Crystal & System & Method & Remark & Result \\
\hline
tetragonal P42/nmc HfO2 with Y and Ta substituting 6.25% and 6.25% of the cations, respectively & polar-phase (001) in-plane lattice, ε∥ = 0%, this phase in its lowest-energy epitaxial orientation, single quasirandom Hf28Y2Ta2O64 supercell & DFT (LDA) & the same calculation in r2SCAN+rVV10 missed its lab check; the tetragonal cell is distorted, and is tetragonal only on average; linear only in small fields & mean static permittivity (at fixed strain) 43.5; static permittivity normal to the film (at fixed strain, with its fourfold axis in the film's plane) 56.7; lowest principal static permittivity (at fixed strain) 20.2; middle principal static permittivity (at fixed strain) 45.0; highest principal static permittivity (at fixed strain) 65.1 \\
Y/Nb-substituted SrTiO3 in the perovskite structure (1 Ti-site Y and 1 Ti-site Nb per 8 f.u.) & most stable configuration found, fully relaxed, P1 symmetry, pseudocubic a ≤ b ≤ c, clamped single-domain values at 0 K & DFT (LDA) & the same calculation in r2SCAN+rVV10 missed its lab check; the cell is polar, so this may be a frozen ferroelectric's response; omits the quantum motion that keeps real SrTiO3 non-polar & mean static permittivity 63.9; static permittivity along a 49.8; static permittivity along b 72.7; static permittivity along c 69.2 \\
polar orthorhombic HfO2 (space group 29) with cation-site Ca at 3.12% and compensating O vacancies on 1.56% of the O sublattice & (001)-oriented film at +1% biaxial strain, single Hf31CaO63 special quasirandom structure & DFT-PBEsol & not checked against measurements & mean static permittivity (at fixed strain) 23.3; static permittivity normal to the film (at fixed strain) 23.6; mean optical permittivity 5.06; static permittivity along the long axis a (at fixed strain) 20.7; static permittivity along b (at fixed strain) 25.6; static permittivity along the polar axis c (at fixed strain) 23.6 \\
HfO2, tetragonal, S.G. P42/nmc, 6.25% of cation sites occupied by Si & polar-phase (111) in-plane lattice, ε∥ = +1%, this phase in its lowest-energy epitaxial orientation, single quasirandom Hf30Si2O64 supercell & r2SCAN+rVV10 & this method missed its lab check; the tetragonal cell is distorted, and is tetragonal only on average & mean static permittivity (at fixed strain) 33.2; static permittivity normal to the film (at fixed strain, with its fourfold axis at about 55° to the film's normal) 44.4; lowest principal static permittivity (at fixed strain) 20.3; middle principal static permittivity (at fixed strain) 30.9; highest principal static permittivity (at fixed strain) 48.4 \\